First-principles data

r²SCANh gives Zn3SSeTe [Cm] (+3.38% shear, axes [001] and [010]) a computed smallest direct gap of 2.182 eV. HSE06 hybrid DFT gives CaLiBO3 [P-1] a computed smallest direct gap of 6.607 eV. r²SCAN+rVV10 predicts that Be2Cd2S3Se [R3m] (uniaxially strained by -0.5% along [1-100]) has a computed smallest direct gap of 2.025 eV. RS-DDH gives Pt2TiS3Se3 [Cm] (-2.25% (001) biaxial strain, out-of-plane dimension fixed) a computed smallest direct gap of 0.815 eV. TPSSh gives CaSiP2O8 [C2/m] a computed smallest direct gap of 7.225 eV. HSE06 hybrid DFT gives ZrSrSi2O7 [C2] ((001) biaxial strain, ε = -1%) a computed smallest direct gap of 6.718 eV. HSE06 hybrid DFT gives Fe3Ru3TiHf2Si3 [Imm2] a computed smallest direct gap of 1.630 eV. HSE06 hybrid DFT predicts that GaIn4P4Sb [Imm2] (3 GPa) has a computed smallest direct gap of 0.998 eV.